According to r2SCAN+rVV10, the reaction Al* + TiCl4(g) → [1 Ti in Al's place, with 1 Cl adsorbed]* + AlCl3(g) at a top Al atom (originally bonded to 3 O) on bare (0001) surface of α-Al2O3 (1.37 nm² slab cell) (remark: not checked against measurements) has a reaction energy for the conversion step of -0.71 eV.
At the PBEsol level, a cluster of 6 Ta atoms on a WS2 monolayer (putative global minimum, unreacted with the surface) (remark: the same calculation in r2SCAN+rVV10 missed its lab check; a much lower form may have been missed; rests on an intact structure that is metastable against reacting with the surface) shows a fragmentation energy into adsorbed clusters of 4 and 2 atoms of 6.24 eV.
According to transition-state theory on rev-vdW-DF2//r2SCAN+rVV10, the reaction HfCp(NMe2)3 → C11H22HfN3* + H* (by C-H scission; HfCp(NMe2)3 = (cyclopentadienyl)tris(dimethylamido)hafnium) at a full inhibitor layer of methanethiol (bound by MeSH → CH3S* + ½ H2; 6.1 per nm²), less one molecule per cell, on clean (111) facet of Cu (lateral cell area 1.48 nm², under 10 Pa of gas) (remark: not checked against measurements; a product has no bond to the surface, and might desorb; an unconfirmed saddle; assumes that the H is carried off; the inhibitors move aside, over an unknown barrier; with estimated vibrations) has a log10 of the net turnover frequency in s⁻¹ at 150 °C, neglecting competing reactions of -4.6, a log10 of the net turnover frequency in s⁻¹ at 250 °C, neglecting competing reactions of -4.2 and a log10 of the net turnover frequency in s⁻¹ at 350 °C, neglecting competing reactions of -3.9.
According to HSE06, the Pd_{Zr} defect in polar orthorhombic ZrO2 has a shortest Pd–O bond length, q = -1 of 2.02 Å, a displacement of Pd from the lattice site in charge state -1 of 0.30 Å, a shortest Pd–O bond length, q = -2 of 2.01 Å, a displacement of Pd from the lattice site in charge state -2 of 0.30 Å, a shortest Pd–O bond length, q = -3 of 2.13 Å and a displacement of Pd from the lattice site in charge state -3 of 0.41 Å.
At the scalar-relativistic r2SCAN level, a pair of neutral Zn and Kr atoms in vacuum (lowest-lying state found, taken as positive with the positive pole at Kr) shows a μ(R = 1.2 Å) of 4.45 D, a μ(R = 1.3 Å) of 4.72 D, a μ(R = 1.4 Å) of 4.89 D, a μ(R = 1.5 Å) of 4.97 D, a μ(R = 1.6 Å) of 4.95 D and a μ(R = 1.8 Å) of 4.64 D.
At the CCSD(T)//ωB97X-D3(BJ) level, the gas-phase dissociative electron attachment e⁻ + Ag(PMe3) → Ag⁻ + PMe3 (remark: not checked against measurements) shows a thermochemical threshold at 0 K of -0.76 eV.
At the LAK on r2SCAN geometries level, an In atom (bonded to 6 O; to 5 O without the defect; 2.85 Å from the defect) at interstitial H (charge +1; as a hydroxyl; nearest metals In at 2.8 Å, In at 2.8 Å, Ga at 2.8 Å, In at 2.9 Å and Ga at 2.9 Å) in InGaZnO4 (amorphous, low density, 4.75 g/cm³) (remark: such values missed their lab check, which had only other elements; a learned potential made the glass) shows a ¹¹⁵In C_Q of 257 MHz.
According to PBE0-D3(BJ)//ωB97X-D3(BJ), the gas-phase oxidative addition Rh(CH2CHCH2)(CO)2 + SiH2Cl2 → Rh(CH2CHCH2)(SiH2Cl)Cl(CO)2 (remark: the same calculation in ωB97M-V missed its lab check on transition metals' reaction enthalpies; a species has a lower, rearranged form) has a heat of reaction ΔH at 298 K of 19.8 kJ/mol.
According to PBE0-D3(BJ)//ωB97X-D3(BJ), gaseous InI2 (name: indium diiodide) (remark: not checked against measurements; probably a little low, as the bonds to iodine come out too short) has an electron affinity at the fixed neutral geometry of 2.51 eV and a VDE of the anion of 3.34 eV.
According to RPBE, SrAg2Ge2 in No. 139 (remark: not checked against measurements) has an electron-phonon coupling strength λ of 0.368, a transport electron-phonon coupling constant λ_tr along a of 0.358, a λ_tr along the c axis of 0.327 and a logarithmic average phonon frequency ω_log of 11.0 meV.
At the DD-RSH-CAM level, Ge on Ce's site in ceria (CeO2) in Fm-3m shows a zero-phonon line for electron capture in charge state +3 of 3.47 eV, a d_FC (electron capture, initial charge state +3) of 1.48 eV, a mean phonon energy of the q → q − 1 electron-capture transition with q = +3 of 93 meV, a classical electron capture barrier for charge state +3 of 0.67 eV, an emission peak energy for radiative electron capture in charge state +3 of 1.99 eV and a photoluminescence linewidth at 300 K for recombination of a conduction-band electron with the defect in charge state +3 of 0.90 eV.
According to scalar-relativistic r2SCAN, a pair of neutral Ba and Au atoms in vacuum (lowest electronic state found, classical scattering, repulsive part of the potential, Au projectile on a stationary Ba target, lab-frame energy) (remark: not checked against measurements) has a stopping cross section due to elastic nuclear collisions at 243 eV of 684 eV Å², a stopping cross section due to elastic nuclear collisions at 730 eV of 1370 eV Å², a stopping cross section due to elastic nuclear collisions at 2434 eV of 2710 eV Å² and a stopping cross section due to elastic nuclear collisions at 7303 eV of 4570 eV Å².